DFT results

## reaction CoO(iPr-amd)* → CoO* + iPr-amd* on Co(0001), iPr-amd: N,N'-diisopropylacetamidinate
rev-vdW-DF2 results
r(Co···N) of the scissile bond in the transition structure: 2.86 angstrom
rigid-slab imaginary frequency at the first-order saddle point, given as a positive number: 52 1/cm
net QTAIM charge on the adsorbate in the transition state: -1.09 e
ZPE(TS) − ZPE(reactant state): -0.04 eV